DFT results

gaseous Bi(OH) by ωB97M-V//PBE0-D3(BJ) -> energy of the broken-symmetry singlet relative to the triplet 21.7 kJ/mol
gaseous Ru(iPr-amd)2, iPr-amd: N,N'-diisopropylacetamidinato by r2SCAN-D4//PBE0-D3(BJ) -> energy of the broken-symmetry singlet relative to the triplet 30.6 kJ/mol
gaseous NbCl3 by r2SCAN-D4//PBE0-D3(BJ) -> energy of the broken-symmetry singlet relative to the triplet 16.5 kJ/mol
gaseous [VBr4]2 by r2SCAN-D4//PBE0-D3(BJ) (remark: a ground state's spin is unsure) -> energy of the broken-symmetry singlet relative to the triplet 0.8 kJ/mol
gaseous MoCl4(NCMe)2, NCMe: acetonitrile by ωB97M(2)//PBE0-D3(BJ) -> energy of the broken-symmetry singlet relative to the triplet 29.2 kJ/mol
gaseous Ni(iPrCp)2 by r2SCAN-D4//PBE0-D3(BJ) -> energy of the broken-symmetry singlet relative to the triplet 33.4 kJ/mol
gaseous Ru(guan)2, guan: N,N'-diisopropyl-2-dimethylamidoguanidinato by ωB97M(2)//PBE0-D3(BJ) -> energy of the broken-symmetry singlet relative to the triplet 48.1 kJ/mol
gaseous [V(CF3)4]2 by PBE0-D3(BJ) (remark: a ground state's spin is unsure) -> energy of the broken-symmetry singlet relative to the triplet 0.0 kJ/mol